DFT results

We ran Hartree-Fock on Ag1 Ga1 Se4 Zn2 (I-42m, #121) (+1.2% strain applied along the [110] axis) and found that its lowest ω_opt(Γ) (< 0 if imaginary) is 56.72 cm^-1.
When Cu1 N1 Y3 (Pm-3m, #221) is calculated with r²SCAN, the bulk modulus is 88 GPa.